- antipolar o-HfO₂ (Pbca) doped with 12.5 cat.% Nb and with N on 6.25% of the anion sites, zero pressure, one Hf₂₈Nb₄O₆₀N₄ SQS: r2SCAN (remark: not checked against measurements) shortest pseudocubic lattice parameter 4.989 Å, intermediate pseudo-cubic cell parameter 5.055 Å, longest pseudocubic lattice constant 5.220 Å
- monoclinic ZrO₂, space group P21/c, with Ge substituted on 6.25% of the cation sublattice, lattice-matched to the polar phase's (001) plane under -2% biaxial strain, own minimum-energy orientation, cation disorder from a single Zr₃₀Ge₂O₆₄ SQS: r2SCAN (remark: not checked against measurements) shortest pseudocubic lattice parameter 4.952 Å, intermediate pseudo-cubic cell parameter 5.212 Å, longest pseudocubic lattice constant 5.389 Å
- aluminum-doped Hf₀.₅Zr₀.₅O₂, monoclinic P21/c polymorph, 6.25% cation-site substitution, 1.56% of O sites vacant as compensation, lattice-matched to the polar phase's (001) plane under -1% biaxial strain, own minimum-energy orientation, cation disorder from a single Hf₁₅Zr₁₅Al₂O₆₃ SQS: PBEsol (remark: not checked against measurements) shortest pseudocubic lattice parameter 4.964 Å, intermediate pseudo-cubic cell parameter 5.178 Å, longest pseudocubic lattice constant 5.302 Å
- defective monoclinic ZrO₂ (P21/c) containing non-charge-compensated O vacancies, 1.56% of O sites, clamping: polar-phase (111) plane at 0% biaxial strain, orientation: lowest in energy for this phase, cell: Zr₃₂O₆₃: PBEsol (remark: not checked against measurements; the monoclinic phase is strongly distorted) shortest pseudocubic lattice parameter 5.083 Å, intermediate pseudo-cubic cell parameter 5.187 Å, longest pseudocubic lattice constant 5.393 Å
- terbium-doped HfO₂, monoclinic P21/c polymorph, 12.5% cation-site substitution, 3.12% of O sites vacant as compensation, zero pressure, one Hf₂₈Tb₄O₆₂ SQS: PBEsol (remark: not checked against measurements) shortest pseudocubic lattice parameter 5.150 Å, intermediate pseudo-cubic cell parameter 5.201 Å, longest pseudocubic lattice constant 5.305 Å
- tetragonal (P42/nmc) phase of ZrO₂ doped with Y on 12.5% of cation sites, with 3.12% of the O sites vacant for charge compensation, lattice-matched to the polar phase's (111) plane under +2% biaxial strain, own minimum-energy orientation, cation disorder from a single Zr₂₈Y₄O₆₂ SQS: LDA (remark: not checked against measurements; the tetragonal cell is distorted, and is tetragonal only on average) shortest pseudocubic lattice parameter 5.116 Å, intermediate pseudo-cubic cell parameter 5.122 Å, longest pseudocubic lattice constant 5.143 Å
- polar orthorhombic (Pca21) Hf₀.₅Zr₀.₅O₂ with Ti on 6.25% of the cation sites, lattice-matched to the polar phase's (001) plane under -2% biaxial strain, own minimum-energy orientation, cation disorder from a single Hf₁₅Zr₁₅Ti₂O₆₄ SQS: r2SCAN (remark: not checked against measurements) shortest pseudocubic lattice parameter 4.930 Å, intermediate pseudo-cubic cell parameter 5.160 Å, longest pseudocubic lattice constant 5.281 Å
- tetragonal (P42/nmc) HfO2 with N on 3.12% of the anion sites and compensating vacancies on 1.56% of the O sites, clamped to the polar phase's (111) plane at 0% biaxial strain, in its own lowest orientation, Hf32O61N2 cell: r2SCAN (remark: not checked against measurements; the tetragonal cell is distorted, and is tetragonal only on average) shortest pseudocubic lattice parameter 5.083 Å, intermediate pseudo-cubic cell parameter 5.103 Å, longest pseudocubic lattice constant 5.171 Å
- monoclinic (P21/c) HfO₂ with Sc on 3.12% of cation sites and H on 1.56% of anion sites, zero pressure, one Hf₃₁ScO₆₃H SQS: r2SCAN (remark: not checked against measurements) shortest pseudocubic lattice parameter 5.116 Å, intermediate pseudo-cubic cell parameter 5.175 Å, longest pseudocubic lattice constant 5.293 Å
- orthorhombic antipolar Hf₀.₅Zr₀.₅O₂ (space group No. 61, Pbca) containing beryllium on 3.12% of its cation sites and charge-balancing oxygen vacancies on 1.56% of its O sites, zero pressure, one Zr₁₆Hf₁₅BeO₆₃ SQS: PBEsol (remark: not checked against measurements) shortest pseudocubic lattice parameter 4.995 Å, intermediate pseudo-cubic cell parameter 5.070 Å, longest pseudocubic lattice constant 5.241 Å
- monoclinic HfO₂, space group P21/c, with Ti substituted on 6.25% of the cation sublattice, lattice-matched to the polar phase's (111) plane under -3% biaxial strain, own minimum-energy orientation, cation disorder from a single Hf₃₀Ti₂O₆₄ SQS: PBEsol (remark: not checked against measurements; the monoclinic phase is strongly distorted) shortest pseudocubic lattice parameter 4.997 Å, intermediate pseudo-cubic cell parameter 5.112 Å, longest pseudocubic lattice constant 5.317 Å
- antipolar orthorhombic Hf₀.₅Zr₀.₅O₂ (Pbca) with 12.5 cat.% Gd, 6.25 cat.% Si and charge-compensating oxygen vacancies (3.12% of O sites), zero pressure, one Hf₁₃Zr₁₃Gd₄Si₂O₆₂ SQS: r²SCAN+rVV10 (remark: not checked against measurements) shortest pseudocubic lattice parameter 5.075 Å, intermediate pseudo-cubic cell parameter 5.111 Å, longest pseudocubic lattice constant 5.209 Å
- tetragonal (P42/nmc) ZrO2 with Er on 12.5% of the cation sites and compensating vacancies on 3.12% of the O sites, stress-free, one quasi-random Zr28Er4O62 cell: PBEsol (remark: not checked against measurements) shortest pseudocubic lattice parameter 5.107 Å, intermediate pseudo-cubic cell parameter 5.109 Å, longest pseudocubic lattice constant 5.136 Å
- tetragonal (P42/nmc) ZrO2 with S on 6.25% of the anion sites, stress-free, Zr32O60S4 cell: PBEsol (remark: not checked against measurements; the tetragonal cell is distorted, and is tetragonal only on average) shortest pseudocubic lattice parameter 5.154 Å, intermediate pseudo-cubic cell parameter 5.173 Å, longest pseudocubic lattice constant 5.299 Å
- polar orthorhombic (Pca21) Hf₀.₅Zr₀.₅O₂ with Ce on 6.25% of the cation sites, lattice-matched to the polar phase's (111) plane under +1% biaxial strain, own minimum-energy orientation, cation disorder from a single Hf₁₅Zr₁₅Ce₂O₆₄ SQS: r2SCAN (remark: not checked against measurements) shortest pseudocubic lattice parameter 5.103 Å, intermediate pseudo-cubic cell parameter 5.125 Å, longest pseudocubic lattice constant 5.307 Å
- magnesium and tantalum co-doped HfO₂, monoclinic P21/c polymorph, 6.25% and 12.5% of cation sites respectively, zero pressure, one Hf₂₆Ta₄Mg₂O₆₄ SQS: PBEsol (remark: not checked against measurements) shortest pseudocubic lattice parameter 5.073 Å, intermediate pseudo-cubic cell parameter 5.152 Å, longest pseudocubic lattice constant 5.253 Å
- N-doped tetragonal (P42/nmc) ZrO₂ with N on 3.12% of anion sites and charge-compensating O vacancies on 1.56% of O sites, clamping: polar-phase (001) plane at +2% biaxial strain, orientation: lowest in energy for this phase, cell: Zr₃₂O₆₁N₂: r2SCAN (remark: not checked against measurements; the tetragonal cell is distorted, and is tetragonal only on average) shortest pseudocubic lattice parameter 5.165 Å, intermediate pseudo-cubic cell parameter 5.176 Å, longest pseudocubic lattice constant 5.387 Å
- antipolar orthorhombic (Pbca) ZrO₂ co-doped with 12.5 cat.% Gd and 12.5 cat.% Nb, zero pressure, one Zr₂₄Gd₄Nb₄O₆₄ SQS: r²SCAN+rVV10 (remark: not checked against measurements) shortest pseudocubic lattice parameter 5.056 Å, intermediate pseudo-cubic cell parameter 5.111 Å, longest pseudocubic lattice constant 5.274 Å
- tetragonal (P42/nmc) ZrO2 with N on 3.12% of the anion sites and F on 3.12% of the anion sites, Zr₃₂O₆₀N₂F₂ cell at its equilibrium lattice parameters: PBEsol (remark: not checked against measurements) shortest pseudocubic lattice parameter 5.080 Å, intermediate pseudo-cubic cell parameter 5.080 Å, longest pseudocubic lattice constant 5.187 Å
- P42/nmc-phase Hf₀.₅Zr₀.₅O₂ with 12.5% Y and 6.25% Ce cation substitution, compensated by vacancies on 3.12% of the O sites, zero pressure, one Hf₁₃Zr₁₃Y₄Ce₂O₆₂ SQS: r²SCAN+rVV10 (remark: the tetragonal cell is distorted, and is tetragonal only on average; nearer to cubic than to tetragonal) shortest pseudocubic lattice parameter 5.134 Å, intermediate pseudo-cubic cell parameter 5.146 Å, longest pseudocubic lattice constant 5.152 Å
- m-ZrO₂ (P21/c), in-plane lattice fixed to the polar phase's (001) plane at -2% biaxial strain, most stable orientation of this phase: r2SCAN (remark: not checked against measurements) shortest pseudocubic lattice parameter 4.970 Å, intermediate pseudo-cubic cell parameter 5.180 Å, longest pseudocubic lattice constant 5.398 Å
- P42/nmc-phase Hf₀.₅Zr₀.₅O₂ with 6.25% La and 3.12% Si cation substitution, compensated by vacancies on 1.56% of the O sites, zero pressure, one Zr₁₅Hf₁₄La₂SiO₆₃ SQS: r2SCAN (remark: not checked against measurements) shortest pseudocubic lattice parameter 5.119 Å, intermediate pseudo-cubic cell parameter 5.120 Å, longest pseudocubic lattice constant 5.206 Å
- monoclinic (P21/c) Hf0.5Zr0.5O2 with Si on 6.25% of the cation sites, clamped to the polar phase's (001) plane at -1% biaxial strain, in its own lowest orientation, one quasi-random Hf15Zr15Si2O64 cell: LDA (remark: not checked against measurements; the monoclinic phase is strongly distorted) shortest pseudocubic lattice parameter 4.929 Å, intermediate pseudo-cubic cell parameter 5.174 Å, longest pseudocubic lattice constant 5.319 Å
- polar o-HfO₂ with 3.12% of the cations replaced by Mg and 1.56% of the O sites left vacant as compensation, lattice-matched to the polar phase's (111) plane under 0% biaxial strain, own minimum-energy orientation, cation disorder from a single Hf₃₁MgO₆₃ SQS: r²SCAN+rVV10 (remark: not checked against measurements) shortest pseudocubic lattice parameter 5.021 Å, intermediate pseudo-cubic cell parameter 5.052 Å, longest pseudocubic lattice constant 5.225 Å
- orthorhombic antipolar ZrO₂ (space group No. 61, Pbca) containing gadolinium on 6.25% of its cation sites and charge-balancing oxygen vacancies on 1.56% of its O sites, lattice-matched to the polar phase's (001) plane under 0% biaxial strain, own minimum-energy orientation, cation disorder from a single Zr₃₀Gd₂O₆₃ SQS: PBEsol (remark: not checked against measurements) shortest pseudocubic lattice parameter 5.052 Å, intermediate pseudo-cubic cell parameter 5.077 Å, longest pseudocubic lattice constant 5.262 Å
- t-HfO₂ (space group P42/nmc) with uncompensated vacancies on 3.12% of the O sublattice, clamping: polar-phase (111) plane at 0% biaxial strain, orientation: lowest in energy for this phase, cell: Hf₃₂O₆₂: r²SCAN+rVV10 (remark: not checked against measurements) shortest pseudocubic lattice parameter 5.051 Å, intermediate pseudo-cubic cell parameter 5.051 Å, longest pseudocubic lattice constant 5.169 Å
- Ti-doped t-ZrO₂ (P42/nmc, 6.25% Ti on cation sites), lattice-matched to the polar phase's (001) plane under -3% biaxial strain, own minimum-energy orientation, cation disorder from a single Zr₃₀Ti₂O₆₄ SQS: PBEsol (remark: not checked against measurements) shortest pseudocubic lattice parameter 4.879 Å, intermediate pseudo-cubic cell parameter 5.091 Å, longest pseudocubic lattice constant 5.246 Å
- antipolar Pbca phase of HfO₂, in-plane lattice fixed to the polar phase's (111) plane at -3% biaxial strain, most stable orientation of this phase: r2SCAN (remark: not checked against measurements) shortest pseudocubic lattice parameter 4.956 Å, intermediate pseudo-cubic cell parameter 5.010 Å, longest pseudocubic lattice constant 5.173 Å
- lanthanum-doped Hf₀.₅Zr₀.₅O₂, monoclinic P21/c polymorph, 6.25% cation-site substitution, 1.56% of O sites vacant as compensation, lattice-matched to the polar phase's (001) plane under +1% biaxial strain, own minimum-energy orientation, cation disorder from a single Hf₁₅Zr₁₅La₂O₆₃ SQS: r2SCAN (remark: not checked against measurements) shortest pseudocubic lattice parameter 5.128 Å, intermediate pseudo-cubic cell parameter 5.274 Å, longest pseudocubic lattice constant 5.351 Å
- antipolar orthorhombic (Pbca) HfO2 with Y on 12.5% of the cation sites and compensating vacancies on 3.12% of the O sites, stress-free, one quasi-random Hf28Y4O62 cell: LDA shortest pseudocubic lattice parameter 4.998 Å, intermediate pseudo-cubic cell parameter 5.061 Å, longest pseudocubic lattice constant 5.194 Å
- Sn-doped t-Hf₀.₅Zr₀.₅O₂ (P42/nmc, 12.5% Sn on cation sites), zero pressure, one Hf₁₄Zr₁₄Sn₄O₆₄ SQS: HSE06 (remark: not checked against measurements; the tetragonal cell is distorted, and is tetragonal only on average) shortest pseudocubic lattice parameter 5.078 Å, intermediate pseudo-cubic cell parameter 5.080 Å, longest pseudocubic lattice constant 5.258 Å
- calcium and tantalum co-doped ZrO₂, monoclinic P21/c polymorph, 3.12% and 6.25% of cation sites respectively, zero pressure, one Zr₂₉Ta₂CaO₆₄ SQS: r2SCAN (remark: not checked against measurements) shortest pseudocubic lattice parameter 5.149 Å, intermediate pseudo-cubic cell parameter 5.222 Å, longest pseudocubic lattice constant 5.326 Å